Relaxed structures from a DFT study of the etch step (*N)Si(OH)3 + H2O(g) + H2O(g) → *NH + H2O(g) + Si(OH)4(g) (H2O breaking the last Si-N back bond, with a second H2O as the proton's relay; once the site has reacted with 2 H2O) on amorphous Si3N4 with 4.3 NH2 and 4.3 NH per nm²

They can include metastable forms, forms that only their symmetry keeps from distorting, and reference structures, such as a clean host or a free molecule. Many lattices were held, and may come from another functional. Learned potentials proposed many of the starting structures, and made any amorphous part.

A slab (29 H, 45 N and 30 Si atoms), relaxed in r2SCAN+rVV10 with the first 39 atoms held:
104
Lattice="10.7284 0 0 0.5929 10.8538 0 0 0 25" pbc="T T F"
H 2.188 4.547 6
H 5.754 2.33 6.18
H 10.494 4.261 6.169
H 3.997 7.335 6.398
H 6.981 8.052 6.418
H 3.483 2.948 6.589
H 6.258 10.457 6.727
H 5.228 4.859 6.786
Si 1.007 4.577 6.898
H 1.956 8.568 7.009
H 10.335 1.802 7.179
N 3.734 6.919 7.282
Si 5.192 1.868 7.478
N 3.711 2.662 7.536
N 8.811 6.255 7.483
H 2.967 10.382 7.474
N 5.474 0.144 7.553
H 8.732 0.884 7.606
H 11.187 8.916 7.608
N 0.959 6.191 7.706
Si 7.428 7.49 7.714
N 8.138 0.096 7.828
Si 4.791 5.75 7.882
Si 2.231 7.385 7.867
N 10.335 8.554 8.019
N 1.193 3.546 8.275
Si 10.277 6.88 8.401
N 3.258 10.443 8.433
Si 10.619 2.415 8.501
N 6.178 6.616 8.522
Si 6.697 0.455 8.707
N 6.376 2.136 8.839
Si 2.889 3.427 8.774
Si 9.291 9.658 8.783
Si 8.696 4.95 8.914
N 7.897 8.588 8.904
N 9.094 3.269 8.985
N 3.942 4.813 9.137
N 2.371 7.853 9.543
Si 2.262 0.789 9.644
N 0.541 1.151 9.588
Si 3.489 9.26 9.634
Si 7.471 3.044 9.829
N 9.796 5.976 9.78
N 7.275 4.746 9.871
N 3.086 2.251 9.997
N 4.989 8.626 9.981
Si 6.655 8.91 10.053
Si 6.444 6.199 10.205
N 9.668 10.446 10.312
N 7.116 10.533 10.343
Si 3.932 5.089 10.825
Si 10.506 0.289 10.901
N 3.412 10.548 10.864
Si 1.977 7.063 11.1
N 7.11 7.556 11.063
N 5.036 6.277 11.241
N 2.307 5.349 11.295
Si 10.039 5.786 11.432
N 7.706 2.55 11.468
Si 8.436 10.334 11.513
Si 3.671 2.448 11.621
N 4.671 3.782 11.569
Si 4.704 7.927 11.583
N 11.114 7.102 11.731
N 0.979 9.786 11.747
N 10.501 4.144 11.774
N 3.053 7.977 12.131
N 4.767 1.261 12.226
N 10.231 1.412 12.172
Si 9.345 2.877 12.248
Si 4.49 10.647 12.246
Si 1.413 4.265 12.387
N 8.969 8.879 12.43
Si 6.449 1.8 12.54
H 5.114 4.012 12.455
N 8.763 6.047 12.537
Si 7.926 7.515 12.545
Si 10.659 8.601 12.466
N 5.442 9.226 12.467
N 2.307 2.814 12.606
N 7.403 0.421 12.884
H 1.741 2.034 12.933
Si 2.198 9.341 12.887
H 10.168 0.917 13.056
H 8.622 5.347 13.256
H 5.771 9.033 13.413
N 3.245 10.562 13.473
H 7.874 10.704 13.71
N 6.194 2.871 13.855
N 9.065 3.269 13.922
N 0.915 8.748 13.92
N 1.217 4.884 14
N 7.016 7.58 14.036
H 0.796 5.803 14.071
H 6.945 3.435 14.227
H 6.396 6.791 14.191
H 9.913 3.657 14.334
H 8.715 2.522 14.512
H 5.42 2.73 14.484
H 3.465 10.585 14.46
H 2.05 4.853 14.575
H 1.043 7.997 14.586
H 7.609 7.674 14.852
